When monoclinic (P21/c) ZrO2 with Mg on 6.25% of the cation sites and Nb on 12.5% of the cation sites (stress-free, one quasi-random Zr26Nb4Mg2O64 cell) is calculated with r²SCAN+rVV10, the average clamped static dielectric constant is 21.0, the lowest principal static dielectric constant at constant strain is 17.1, the intermediate principal static dielectric constant at constant strain is 22.0 and the largest principal static dielectric constant at fixed strain is 24.0.
When Y-doped polar orthorhombic ZrO2 (Pca2₁) with Y on 12.5% of cation sites and charge-compensating vacancies on 3.12% of O sites ((001) thin film under 0% biaxial strain, one quasirandom Zr28Y4O62 supercell) is calculated with r²SCAN+rVV10 (remark: not checked against measurements; a more distorted form of the stress-free polar phase is lower), the average clamped static dielectric constant is 25.7, the film k value (static, out-of-plane, fixed strain) is 31.2, the ε∞ (mean) is 4.85, the εa at fixed strain (static, long axis) is 20.6, the ε22^S (static) is 25.2 and the static relative permittivity εr along the polar c-axis at constant strain is 31.2.
When (Mg, Ta) co-doped BaZrO3 perovskite (1 Mg and 2 Ta on Zr sites per 8 f.u.) (most stable configuration found, fully relaxed (zero stress), space group P4/m, a ≤ b ≤ c in pseudocubic setting, single domain, clamped, 0 K) is calculated with DFT (PBEsol) (remark: the same calculation in r2SCAN+rVV10 missed its lab check), the mean zero-frequency dielectric permittivity ε(0) is 57.0, the total (electronic + ionic) dielectric constant along a is 54.9, the static κ along the b axis is 58.0 and the εc(0) is 58.0.
When monoclinic P21/c Hf0.5Zr0.5O2 with 18.8% cation-site Tb doping and 4.69% of O sites vacant for charge compensation (fully relaxed, single Hf13Zr13Tb6O61 SQS) is calculated with DFT (LDA), the average clamped static dielectric constant is 17.7, the lowest principal static dielectric constant at constant strain is 15.7, the intermediate principal static dielectric constant at constant strain is 18.2 and the largest principal static dielectric constant at fixed strain is 19.3.
When tetragonal HfO2:Sr,Ta (P42/nmc, 3.12% Sr and 6.25% Ta relative to all cations) (fully relaxed, single Hf29Ta2SrO64 SQS) is calculated with DFT (PBEsol) (remark: the same calculation in r2SCAN+rVV10 missed its lab check; the tetragonal cell is distorted, and is tetragonal only on average), the average clamped static dielectric constant is 30.7, the lowest principal static dielectric constant at constant strain is 25.3, the intermediate principal static dielectric constant at constant strain is 32.1 and the largest principal static dielectric constant at fixed strain is 34.7.
We ran DFT (PBEsol) on Sn-substituted Pca2₁ ZrO2, 6.25% of cation sites ((001) thin film under -2% biaxial strain, one quasirandom Zr30Sn2O64 supercell) (remark: not checked against measurements) and found that its average clamped static dielectric constant is 24.2, its film k value (static, out-of-plane, fixed strain) is 26.5, its ε∞ (mean) is 5.51, its εa at fixed strain (static, long axis) is 20.8, its ε22^S (static) is 25.3 and its static relative permittivity εr along the polar c-axis at constant strain is 26.5.
We ran r²SCAN+rVV10 on (Ga, V) co-doped monoclinic ZrO2 (P21/c) with 9.38% Ga and 9.38% V on the cation sites (fully relaxed, single Zr26Ga3V3O64 SQS) and found that its average clamped static dielectric constant is 22.2, its lowest principal static dielectric constant at constant strain is 17.1, its intermediate principal static dielectric constant at constant strain is 23.4 and its largest principal static dielectric constant at fixed strain is 26.1.